DFT results

- BiSnAu [P3m1], lithium atom occupying a tin lattice site, substituted fraction x = 1/9: DFT (PBEsol) (remark: doubtful: it relaxed to a cell whose proportions differ from the given one's by over 8%) electronic DOS in a window of about ±0.4 eV centered on the Fermi energy 0.502 states/eV per atom